Calculated properties

The reaction Ru(EtCp)* + H2 → RuH* + EtCpH on methylated amorphous SiO2 (a model of SiOCH), with 2.8 Si-CH3 and 1.4 OH per nm², carrying the product of O-H* + Ru(EtCp)(NC4H4) → O-Ru(EtCp)* + pyrrole (1.45 nm² cell) was studied in optB88-vdW//r2SCAN+rVV10 (remark: not checked against measurements; from a constrained structure, not a true saddle; one patch of a glass that a learned potential made; the adsorbed and transition states count from slightly different forms of the surface; the reference surface relaxed to a lower form; the slab may have a lower form), where its barrier height measured from the adsorbed state equals 1.16 eV.
Within transition-state theory on r2SCAN+rVV10, tricarbonyl(cycloheptatriene)molybdenum adsorbed on native oxide of tungsten, modeled as amorphous WO3 with 4.1 OH per nm² (cell footprint 1.46 nm²) (remark: not checked against measurements; one patch of a glass that a learned potential made) is found to have an Arrhenius E_a for molecular desorption at 250 °C of 0.84 eV, a log₁₀ of the Arrhenius prefactor for desorption of the intact molecule, in s⁻¹, at 250 °C of 18.2, a log10[k_des,mol (s⁻¹)] at 150 °C of 8.2, a log10[k_des,mol (s⁻¹)] at 250 °C of 10.1, a log10[k_des,mol (s⁻¹)] at 350 °C of 11.4 and a log10[k_des,mol (s⁻¹)] at 450 °C of 12.3.
Within transition-state theory on optB88-vdW//r2SCAN+rVV10, the reaction O-H* + Mo(NMe2)4 → O-Mo(NMe2)3* + HNMe2 (Mo(NMe2)4 = tetrakis(dimethylamido)molybdenum) on amorphous HfO2 film surface with an areal OH density of 6.7/nm² (1.19 nm² supercell, gas pressure 10 Pa) (remark: r2SCAN+rVV10 missed its lab check on sticking probabilities; a spin crossing wasn't calculated; a structure isn't fully relaxed; its electronic state is in doubt; one patch of a glass that a learned potential made; the path was followed in a higher electronic state) is found to have a log10 of the net rate per site in s⁻¹ at 150 °C, ignoring competing reactions of 4.2, a log10 of the net rate per site in s⁻¹ at 250 °C, ignoring competing reactions of 4.1, a log10 of the net rate per site in s⁻¹ at 350 °C, ignoring competing reactions of 3.1 and a log10 of the net rate per site in s⁻¹ at 450 °C, ignoring competing reactions of 1.9.
Within rev-vdW-DF2//r2SCAN+rVV10, the reaction SiMe2(nOct)(NMe2) → SiMe2(nOct)* + NMe2* (SiMe2(nOct)(NMe2) = (dimethylamino)dimethyl(octyl)silane) on bare TiN(100) surface (cell footprint 1.78 nm²) (remark: r2SCAN+rVV10 missed its lab check on barriers; crowded by its periodic images) is found to have a barrier height measured from the adsorbed state of 1.51 eV.
The reaction Hf(NMe2)4 → C8H23HfN4* + H* (by C-H scission; Hf(NMe2)4 = tetrakis(dimethylamido)hafnium) at a full inhibitor layer of butanethiol (bound by BuSH → C4H9S* + ½ H2; 6.5 per nm²) on bare NiAl(110) surface (cell footprint 0.92 nm²) was studied in optB88-vdW//r2SCAN+rVV10 (remark: not checked against measurements; a surface atom is drawn up, over an unknown barrier; from a constrained structure, not a true saddle; the inhibitors move aside, over an unknown barrier), where its ΔE‡ relative to the separated reactants equals 5.96 eV and its change in transition-state energy due to the inhibitor (inhibited − uninhibited, most favorable site on each) equals 7.19 eV.
The reaction MoCl5 → MoCl4* + Cl* on Cu(100) (clean surface) (cell footprint 1.01 nm²) was studied in rev-vdW-DF2//r2SCAN+rVV10 (remark: not checked against measurements), where its energy of the adsorbed products relative to the separated reactants equals -3.41 eV.
The reaction AlCl3 → AlCl* + Cl* + Cl* at a full inhibitor layer of (dimethylamino)trimethylsilane (bound by SiMe3(NMe2) → SiC5H14N* + ½ H2; 2.0 per nm²) on bare Mo(110) (1.54 nm² cell, gas at 10 Pa) was studied in transition-state theory on rev-vdW-DF2//r2SCAN+rVV10 (remark: not checked against measurements; a higher saddle may lie on the way; the inhibitors move aside, over an unknown barrier; with estimated vibrations), where its log10[k(250 °C)/s⁻¹] for the adsorbed precursor state reacting equals 12.3.
Bis(tert-butylimido)bis(dimethylamido)molybdenum adsorbed on a full inhibitor layer of aniline (bound by aniline → C6H6N* + ½ H2; 2.7 per nm²) on W(110) (clean surface) (cell footprint 1.48 nm²) was studied in rev-vdW-DF2//r2SCAN+rVV10 (remark: not checked against measurements), where its E_ads of the molecule (negative = bound) equals -0.91 eV.
Within transition-state theory on rev-vdW-DF2//r2SCAN+rVV10, the reaction Ru(EtCp)2 → C14H17Ru* + H* (by C-H scission; Ru(EtCp)2 = bis(ethylcyclopentadienyl)ruthenium) at a full inhibitor layer of (diethylamino)trimethylsilane (bound by SiMe3(NEt2) → SiC7H18N* + ½ H2; 1.9 per nm²) on Ru(0001) (clean surface) (1.57 nm² supercell, gas pressure 10 Pa) (remark: not checked against measurements; assumes that the H is carried off; the inhibitors move aside, over an unknown barrier; with estimated vibrations) is found to have a log10 of the net rate per site in s⁻¹ at 150 °C, ignoring competing reactions of -6.8, a log10 of the net rate per site in s⁻¹ at 250 °C, ignoring competing reactions of -5.8 and a log10 of the net rate per site in s⁻¹ at 350 °C, ignoring competing reactions of -5.1.
Within HSE06-D3(BJ)//r2SCAN+rVV10, the reaction Ru(cymene)(chd·H)* + H2 → RuH(cymene)* + chd·H2 on Si(100)-(2×1), with one H on each dimer atom, carrying the product of Si-H* + Ru(cymene)(chd) → Si-Ru(cymene)(chd·H)* (cell footprint 1.18 nm²) (remark: not checked against measurements; the precursor's own reaction is doubtful) is found to have an E(separated products) − E(separated reactants) of -0.49 eV.
Within r2SCAN+rVV10, the reaction Ru(tmm)(CO)3 → Ru(tmm)(CO)2* + CO (Ru(tmm)(CO)3 = tricarbonyl(trimethylenemethane)ruthenium) at a full inhibitor layer of bis(dimethylamino)dimethylsilane (bound by SiMe2(NMe2)2 + H* → SiC4H12N* + C2H7N; 2.0 per nm²) on amorphous MoO3 with 4.1 OH per nm² (a model of molybdenum's native oxide) (1.46 nm² cell) (remark: not checked against measurements; a structure isn't fully relaxed; from a constrained structure, not a true saddle; one patch of a glass that a learned potential made) is found to have a ΔE‡ relative to the separated reactants of 1.37 eV, a barrier height measured from the adsorbed state of 1.93 eV and a change in transition-state energy due to the inhibitor (inhibited − uninhibited, most favorable site on each) of 0.58 eV.
Within r2SCAN+rVV10, the reaction O-H* + RuO4 → O-RuO3(OH)* on Si0.5Ge0.5(100) surface in which each Si–Ge dimer has OH on Si and H on Ge, with the OH alternating between the two sides of the row (cell footprint 1.22 nm²) (remark: this method missed its lab check on barriers; a lower path may exist; a lower, reacted state exists; an electron probably moves on adsorption; one random arrangement of the alloy) is found to have a barrier height measured from the adsorbed state of 0.48 eV.
Bis(ethylcyclopentadienyl)ruthenium adsorbed on a full inhibitor layer of 1,2-ethanedithiol (bound by ethanedithiol + NH2* → C2H5S2* + NH3; 3.4 per nm²), less one molecule per cell, on amorphous Si3N4 with 4.3 NH2 and 4.3 NH per nm² (1.16 nm² cell) was studied in transition-state theory on rev-vdW-DF2//r2SCAN+rVV10 (remark: not checked against measurements; one patch of a glass that a learned potential made; the reference layer relaxed to a lower form; the slab has a lower form; with estimated vibrations), where its Arrhenius E_a for molecular desorption at 250 °C equals 0.67 eV, its log10[k_des,mol (s⁻¹)] at 150 °C equals 10.2, its log10[k_des,mol (s⁻¹)] at 250 °C equals 11.8 and its log10[k_des,mol (s⁻¹)] at 350 °C equals 12.8.
The reaction [C6H6N]* + MoO2Cl2 → Cl* + [C6H6N]MoO2Cl at a full inhibitor layer of aniline (bound by aniline + OH* → C6H6N* + H2O; 4.9 per nm²), less one molecule per cell, on OH-terminated wurtzite ZnO(0001) with a bridging hydroxyl density of 5.6 nm⁻² (cell footprint 1.44 nm²) was studied in HSE06-D3(BJ)//r2SCAN+rVV10 (remark: not checked against measurements; the polar slab has an unscreened field), where its energy of the adsorbed products relative to the separated reactants equals -0.80 eV and its E(separated products) − E(separated reactants) equals 0.05 eV.
The reaction C4H9S* → C4H9* + S* at a full inhibitor layer of butanethiol (bound by BuSH → C4H9S* + ½ H2; 5.4 per nm²) on Pt(111) (clean surface) (cell footprint 1.67 nm²) was studied in r2SCAN+rVV10 (remark: this method missed its lab check on layers' densities and losses; the reference surface relaxed to a lower form), where its energy barrier equals 0.74 eV.